Computed values

HZO (Cmmm, no. 65), hydrogen at an interstitial site; r2SCAN with HSE06 band edges (remark: further charges may be stable); transition level (+1/-1) above Ev 3.96 eV; transition level (+1/-1) below Ec 1.33 eV